{"formula": "orthorhombic LaAuZn intermetallic", "sg": "Pnma, no. 62", "xc": "DFT (r2SCAN)", "net spin moment [μ_B/atom]": 0.00}
{"formula": "Cs2Ag2TiTe4", "sg": "P42/mcm", "xc": "DFT-PBE", "net spin moment [μ_B/atom]": 0.00}